As measured, Ni2GeO4 (Fd-3m) has an ordered moment of 2.2 μB (spinel, for Ni, neutron diffraction).
Task: estimate the r2SCANh result for spinel Ni$_{2}$GeO$_{4}$.
Answer: calculated maximum bandgap in the neighbourhood of the Fermi energy 3.348 eV, calculated occupied-unoccupied gap 3.348 eV and maximum atom-resolved spin moment 1.703 μB

Q: What does DD-RSH-CAM give for a neutral vacant Al site in InGaAl2N4 (space group I-42m) (32-atom cell) (remark: doubtful: the run may have ended in a false, metastable or unconverged electronic or spin state)?
A: The calculated maximum bandgap in the neighbourhood of the Fermi energy is 1.061 eV, the total magnetic moment per cell is 0.500 μB and the maximum atom-resolved spin moment is 0.100 μB.

Q: What does HSE06 give for BaAgSF (space group P4/nmm)?
A: The calculated maximum bandgap in the neighbourhood of the Fermi energy is 2.553 eV and the calculated occupied-unoccupied gap is 2.553 eV.

Q: What does HSE06 give for selenium at the antimony position in Sr$_{3}$BSbO$_{3}$ (space group P6$_{3}$/mmc) (1 in 6)?
A: The calculated maximum bandgap in the neighbourhood of the Fermi energy is 2.512 eV, the total magnetic moment per cell is 1 μB and the maximum atom-resolved spin moment is 0.022 μB.

In experiments on undoped YVO4 (I41/amd), the band gap is 3.7 eV (host lattice of activated phosphor).
Task: estimate the DD-r2SCANH result for germanium at the vanadium position in scheelite-type YVO$_{4}$ (1 in 4).
Answer: calculated maximum bandgap in the neighbourhood of the Fermi energy 4.023 eV, calculated occupied-unoccupied gap 0.000 eV, total magnetic moment per cell 1 μB and maximum atom-resolved spin moment 0.172 μB

Experimentally, undoped Ag2SnTe3 (phase not stated) has a band gap of 0.08 eV (thermal gap, transport).
Task: estimate the HSE06 result for I substituting for Te (site 1 of 3) in Ag2SnTe3 (space group Fdd2) (1 in 12).
Answer: calculated maximum bandgap in the neighbourhood of the Fermi energy 0.387 eV and calculated occupied-unoccupied gap 0.000 eV

Task: estimate the SCAN result for MgCd3ZnTe5 (space group Cm).
Answer: calculated maximum bandgap in the neighbourhood of the Fermi energy 1.158 eV and calculated occupied-unoccupied gap 1.158 eV

As measured, undoped MgGeP2 (sphalerite, F-43m) has a band gap of 2.0 eV.
Task: estimate the HSE06 result for Ca substituting for Mg in MgGeP2 (space group I-42d) (1 in 8).
Answer: calculated maximum bandgap in the neighbourhood of the Fermi energy 2.011 eV and calculated occupied-unoccupied gap 2.011 eV

Task: estimate the HSE06 result for YSc6InSiN7 (space group P1) (close pair).
Answer: calculated maximum bandgap in the neighbourhood of the Fermi energy 0.612 eV and calculated occupied-unoccupied gap 0.612 eV

Task: estimate the HSE06 result for tin at the magnesium position in MgC$_{2}$ (space group P4$_{2}$/mnm) (1 in 8).
Answer: calculated maximum bandgap in the neighbourhood of the Fermi energy 1.802 eV and calculated occupied-unoccupied gap 1.410 eV

Q: What does HSE06 give for lead at the copper position (site 1 of 3) in Cu$_{3}$Ga$_{3}$Se$_{2}$Te$_{4}$ (space group C2) (1 in 6)?
A: The calculated maximum bandgap in the neighbourhood of the Fermi energy is 0.483 eV and the calculated occupied-unoccupied gap is 0.000 eV.

Task: estimate the r2SCAN0 result for BaInVF$_{6}$ (space group P3m1).
Answer: calculated maximum bandgap in the neighbourhood of the Fermi energy 4.192 eV, calculated occupied-unoccupied gap 4.192 eV and maximum atom-resolved spin moment 1.865 μB